Computed values

According to DFT-PBE, a (210)-oriented surface of LaIr (Pm-3m) has a WF of 2.89 eV.
At the r2SCAN+rVV10 level, a (0001)-oriented surface of CsC2 (P6_3/mmc) shows a WF of 2.04 eV.